Calculated properties

formula & space group & case & functional & remark & result \\
\hline
MgCuP & P63mc & (11-20) surface, 9.9 Å film & HSE12s & doubtful: the cells may differ in a second way, such as a distortion that only some of them made, so their differences needn't come from the stated change & calculated minimum direct energy gap 1.292 eV \\
GaInS$_{2}$Se & Cm & (010) facet, 7.6 Å slab & GGA-PBEsol & - & E$_{vac}$ − E$_{CBM}$ 4.24 eV \\
SnRhZrLi & F-43m & (110) facet, 9.0 Å slab & r2SCAN+rVV10 & - & ionization potential (IP) 3.22 eV \\
UTcC2 & Pnma & - & r2SCAN+D3(BJ) & - & formation energy -0.28 eV per atom \\